Simulation summary

[r2SCAN+D4] SrCu2S2 [I4/mmm] (remark: doubtful: it includes the strain energy of another functional's geometry): ΔE_f = -1.10 eV atom⁻¹
[DFT-r2SCAN] Ca₄TiN₄ [P1̄]: ΔE_f = -1.36 eV atom⁻¹
[DFT-PBEsol] NaICl [P1]: ΔE_f = -1.16 eV atom⁻¹
[rev-vdW-DF2] BaIr₂As₂ [I4/mmm]: ΔE_f = -0.63 eV atom⁻¹